Q: What does HSE06 hybrid DFT give for Li₂O₃Ta in C2/m, no. 12 (ordered, space group Imm2)?
A: The density of states within about 0.4 eV of the Fermi level is 0.133 states/eV per atom.

Q: What does SOGGA give for CuIn₆NiPd₈ in I4/mmm, no. 139?
A: The density of states within about 0.4 eV of the Fermi level is 0.527 states/eV per atom.

Task: estimate the SG4 result for YCu2P2Te2O4 in I4/mmm.
Answer: density of states within about 0.4 eV of the Fermi level 0.239 states/eV per atom

Q: What does MS1 give for Mo₅TaW₂ in P4/mmm, no. 123?
A: The density of states within about 0.4 eV of the Fermi level is 0.453 states/eV per atom and the energy relative to the I4/mmm order is -1.072 meV/atom.

Q: What does DFT-LDA give for S₈Sn₂TaW in P3m1, no. 156 (lattice fixed to that of TaWV₂S₈)?
A: The density of states within about 0.4 eV of the Fermi level is 0.309 states/eV per atom.

Q: What does DFT (PBEsol) give for Au₃Pd₄V in Fmmm, no. 69?
A: The density of states within about 0.4 eV of the Fermi level is 0.778 states/eV per atom and the largest spin moment on one atom is 1.312 μB.

Q: What does r2SCAN meta-GGA give for AlHfN₃Nb in P-3m1, no. 164 (0% unlike-species pairs, P-3m1 ordering)?
A: The density of states within about 0.4 eV of the Fermi level is 0.258 states/eV per atom and the energy relative to the P3m1 order is -8.833 meV/atom.

Task: estimate the HSEsol result for Pd3Fe7 in C2/m (spins ferromagnetic).
Answer: density of states within about 0.4 eV of the Fermi level 0.357 states/eV per atom, spin polarisation near the Fermi level -45.44 % and largest spin moment on one atom 3.390 μB